compound	space group	system	method	surface energy γ [J/m²]
tetragonal ordered Mg0.5Hg0.5Te(100) slab	I-42d	-	r2SCAN+rVV10	0.4
orthorhombic AgCO3(100) slab	Cmcm	-	r2SCAN	0.1
orthorhombic Hf4CuAu3(011) slab	Pmm2	-	PBEsol	1.9
Mg5N2Te2	Pbam	(110) surface	r2SCAN+rVV10	0.8
tetragonal Pt4CuBe2(103) slab	I4/mmm	-	r2SCAN	2.0
orthorhombic ScMoO3(100) slab	Pnma	-	r2SCAN	1.6
hexagonal BaBe3O4(10-11) slab	P-62c	-	r2SCAN	1.2
cubic BaSrMgWO6(100) slab	F-43m	-	r2SCAN	1.3